Computed values

When the (010) facet of InGa2P2Sb [Imm2] (4.1-Å-thick slab) is calculated with GGA-PBEsol, the surface energy is 0.53 J m-2.